Simulation summary

Crystal; Space group; Case; Method; Remark; Computed smallest direct gap [eV]
BiIn3S6; P21/m; (010) surface, 7.7 Å film; PBEsol; -; 1.361
tellurium(VI) oxide; C2/m; nanosheet, 1 layer; r²SCAN+D3(BJ); -; 3.685
BiMgSrI; R-3m; nanosheet, 2 layers; HISS; -; 2.279
HfZrS2Te2; P2/m; sheet, 1 layer; HISS+SOC; doubtful: the gap is so narrow that the bands may be crossed or inverted; 0.225